crystal  system  method  average length of the bonds undergoing the stretching vibration [Å]
(101) surface of α-cristobalite SiO<sub>2</sub> with 4.9 Q³ silanols/nm²  band of the O-H stretch of weakly hydrogen-bonded OH bonded to Si (the lower in wavenumber of 2 such; one mode per cell) at the reacting site before the step Ge-O-H* + HfCl4 → Ge-O-HfCl3* + HCl (earlier: GeCl4 binds at O-H and loses Cl as HCl, then H2O replaces the grafted group's Cl with OH, releasing HCl (three times)), 1.6 nm² cell  rev-vdW-DF2  0.981